Computed values

* MgZn2-type CaCd2 (10-10), 10.3 Å film: DFT-r2SCAN density of states within about 0.2 eV of the Fermi level 0.589 states/eV per atom
* chromium phosphide, slab cut parallel to the (100) plane, about 9 Å thick, with Mo for the outermost Cr: DFT-r2SCAN density of states within about 0.2 eV of the Fermi level 0.839 states/eV per atom
* Ti3Zn2Ga [Cmmm]: DFT-r2SCAN density of states within about 0.2 eV of the Fermi level 0.864 states/eV per atom
* Pd4Cu5 (100) [I4/mmm], 8.0 Å film: DFT-HSE06 density of states within about 0.2 eV of the Fermi level 0.324 states/eV per atom
* V2MnPd8, (100) film, about 13 Å thick (on the ordered crystal's own axes), with Ni for the outermost Pd: DFT-PBEsol (remark: doubtful: the cells may be in different spin or electronic states, so their differences needn't come from the stated change) density of states within about 0.2 eV of the Fermi level 0.953 states/eV per atom, spin polarisation near the Fermi level -43.74 %
* SrPd4Si4 [I4/m]: mBEEF density of states within about 0.2 eV of the Fermi level 0.180 states/eV per atom
* Ca2In3 (100) [Fdd2], 8.1 Å film: DFT-HSE06 density of states within about 0.2 eV of the Fermi level 0.444 states/eV per atom
* VNiGe [P21/m], (010) surface, 6.1 Å film: DFT-HSE06 density of states within about 0.2 eV of the Fermi level 0.484 states/eV per atom
* Hf4RhPd (100) [Cmmm], 9.2 Å film: HISS density of states within about 0.2 eV of the Fermi level 0.485 states/eV per atom
* CsCl-type neptunium arsenide (110) [Pm-3m], 14.6 Å film: DFT-r2SCAN density of states within about 0.2 eV of the Fermi level 0.973 states/eV per atom, spin polarisation near the Fermi level 83.78 %, largest spin moment on one atom 3.985 μB
* La3In2Ga2 (010) [C2/m], 10.4 Å film: optPBE-vdW density of states within about 0.2 eV of the Fermi level 1.011 states/eV per atom
* WCo4Al (10-10) [P-3m1], 12.0 Å film: DFT-HSE06 density of states within about 0.2 eV of the Fermi level 0.231 states/eV per atom, spin polarisation near the Fermi level 16.87 %, largest spin moment on one atom 2.212 μB
* Sn2HgBi2 [P-1], (100) surface, 4.4 Å film: DFT-PBEsol (remark: doubtful) density of states within about 0.2 eV of the Fermi level 0.609 states/eV per atom
* YScCu2 [P4/mmm], (110) surface, 4.7 Å film: DFT (LDA) (remark: doubtful) density of states within about 0.2 eV of the Fermi level 1.135 states/eV per atom
* ScHfNi (001) [Pnma], 7.6 Å film: DFT-HSE06 density of states within about 0.2 eV of the Fermi level 0.554 states/eV per atom
* PdSn, slab cut parallel to the (110) plane, about 10 Å thick, with Si for the outermost Sn: rev-vdW-DF2 density of states within about 0.2 eV of the Fermi level 0.341 states/eV per atom